DFT results

- Ir(111) (clean surface), surface Ir atom (bonded to 9 Ir, and to Cl of the adsorbate; level with the adsorbate-free surface's top heavy atom; one of 2 alike) beside intact adsorbed BCl3, coverage = 0.98/nm2: r²SCAN ΔSCF on r²SCAN+rVV10 geometries (remark: its lab check passed, but had no case like this; at best metastable, as a reacted form is lower) E_B(Ir 4f7/2) (E_F = 0, calibrated to one experimental line) 60.59 eV, Ir 4f7/2 chemical shift referenced to the substrate's own Ir 4f7/2 line -0.22 eV, initial-state contribution to the Ir 4f7/2 core-level shift relative to the substrate peak -0.27 eV, final-state (screening) contribution to the Ir 4f7/2 binding energy shift from the substrate line 0.05 eV